Computed values

Q: What does dielectric-dependent r²SCAN hybrid on r²SCAN geometries give for Si-site Mg impurity at the Frank partial bounding an extrinsic stacking fault in cubic Si in Fd-3m (Burgers vector 1/3⟨111⟩, line along ⟨110⟩, fault plane (111), core structure: 5/7 ring, with every atom fourfold, one defect per 15.4 Å of line) (remark: the same calculation in r2SCAN missed its lab check)?
A: The dislocation binding energy with the Fermi level at the middle of the band gap, positive if attractive, defect charge -1 in the bulk and 0 at the dislocation core is 2.63 eV.

Task: estimate the dielectric-dependent r²SCAN hybrid on r²SCAN geometries result for Si-site Ti impurity at the basal 30° Shockley partial dislocation with C core in hexagonal SiC in P6_3mc (4H polytype, Burgers vector 1/3⟨1-100⟩, line along ⟨11-20⟩, glide plane (0001), core structure: glide set, with its core atoms paired along the line, one defect per 12.3 Å of line) (remark: the same calculation in r2SCAN missed its lab check in Si).
Answer: binding energy to the dislocation in charge state 0 (positive = attractive) 0.65 eV

Q: What does DFT (r2SCAN) give for substitutional Bi on the As site at the Ga-core 90° Shockley partial in cubic GaAs in F-43m (Burgers vector 1/6⟨112⟩, line along ⟨110⟩, glide plane (111), core structure: glide set, with the double-period reconstruction, one defect per 16.0 Å of line) (remark: this method missed its lab check in Si)?
A: The binding energy to the dislocation in charge state 0 (positive = attractive) is 0.59 eV.